diamond cubic elemental silicon [Fd-3m], vanadium on a lattice site, charge 0, spin 1/2, about D2d symmetry, nucleus: Si with 4 Si at 2.36 Å, 5.94 Å from the atom with the most spin, mean of 4 alike by r2SCAN on HSE06 geometries (remark: the ground state is unsure; sensitive to the k-mesh) → site spin magnetisation (Voronoi-cell integration) -0.007 electrons
Hf(NH2)Cl3* dissociation into HfCl3* and NH2* on the Hf/N-terminated HfN(100) surface by rev-vdW-DF2 (remark: this method missed its lab check; the program warned about an electronic state) → activation barrier relative to the adsorbed reactant 1.55 eV
a-InGaZnO (In:Ga:Zn = 1:4:1), O atom (neighbours Ga at 1.85 Å (which has 3 O), Ga at 1.85 Å (4 O), Ga at 1.92 Å (5 O); 2.95 Å from the defect) at an O vacancy (charge +1; the missing O was bonded to 1 In and 2 Ga; nearest metals Ga at 1.7 Å, Ga at 2.2 Å, In at 2.5 Å, Ga at 3.1 Å and Ga at 3.4 Å) by HSE06 on r2SCAN geometries (remark: a learned potential made the glass; this form is never the stable one in HSE06) → s-orbital spin population in the atom's PAW sphere 0.008 electrons, p-orbital spin population in the atom's PAW sphere 0.054 electrons
gas-phase reaction Zr(OMe)4 + NH3 → Zr(NH2)(OMe)3 + MeOH by PBE0-D3(BJ) (remark: not checked against measurements; the saddle lies below the separated products; the barrier from the reactants' complex may be much higher) → HTS − ΣH(separated reactants) at 298 K, one step 34.5 kJ/mol, Eyring activation entropy of one step at 298 K and 1 bar, with separated reactants as reference -139 J/(mol K)
aluminum–cobalt neutral-atom pair in isolation, spin-polarized (unrestricted), lowest state found by scalar-relativistic CCSD(T) (remark: unlike r2SCAN's) → N↑ − N↓ at 1 Å separation 2, N↑ − N↓ at 1.4 Å separation 0.00
amorphous InGaZnO4 cooled from the melt at 270 K/ps, O atom (bonded to 1 Ga and 2 Zn; 2.89 Å from the defect) at an O vacancy (charge 0; the missing O was bonded to 1 Ga and 2 Zn; nearest metals Ga at 1.5 Å, Zn at 1.7 Å, Zn at 1.9 Å, Ga at 2.7 Å and Ga at 2.7 Å) by HSE06 on r2SCAN geometries (remark: such values missed their lab check; a learned potential made the glass; includes a lasting rearrangement of the glass) → C_Q(¹⁷O) 6.04 MHz
the gas-phase dissociative electron attachment e⁻ + SiMe3(iPr) → SiMe2(iPr) + CH3⁻ by ωB97M-V//ωB97X-D3(BJ) (remark: not checked against measurements) → Eth (thermochemical, 0 K) 3.98 eV
amorphous SiO2 with 4.1 OH per nm², reaction O-H* + AlMe3 → O-AlMe2* + CH4 (AlMe3 = trimethylaluminium), 1.45 nm² cell by HSE06-D3(BJ)//r2SCAN+rVV10 (remark: r2SCAN+rVV10 missed its lab check on barriers; one patch of a glass that a learned potential made; the slab has a lower form) → activation barrier relative to the adsorbed state 0.22 eV, transition-state energy referenced to the reactants at infinite separation -0.88 eV
bare ruthenium(0001), inhibitor layer of 3-hexyne (bound by hexyne → C6H9* + ½ H2), 1.57 nm² supercell by optB88-vdW//r2SCAN+rVV10 (remark: r2SCAN+rVV10 missed its lab check on layers' densities and losses) → areal density at saturation (limit: no sites left, or further molecules bound more than 2.0 eV less strongly than the first) 3.2 molecules per nm²
monoclinic zirconium(IV) oxide, sulfur at the oxygen position, 4e site, 3×Zr + 1×O coordination, d_avg = 2.21 Å, μi = μi(pure element) by r2SCAN with HSE06 band edges (remark: not checked against measurements) → defect formation enthalpy with the Fermi energy at midgap 4.92 eV, thermodynamically stable charge state at EF = E_VBM + Eg/2 0.00 e
ion-pair production in the gas phase (e + HfI4 → HfI3⁺ + I⁻ + e) by B2GP-PLYP-D3(BJ)//ωB97X-D3(BJ) (remark: not checked against measurements) → Eth (thermochemical, 0 K) 8.15 eV
gaseous bis(acetylacetonato)nickel (Ni(acac)2), C atom (bonded to H and 2 C; one of 2 alike), isolated gas-phase molecule by HSE06 ΔSCF on r2SCAN+rVV10 geometries (remark: its lab check passed, but lacked some of these elements) → C 1s XPS binding energy on the vacuum scale with single-line experimental calibration 289.49 eV, shift in C 1s core ionisation energy relative to carbon attached to 4 H in CH4 gas -1.35 eV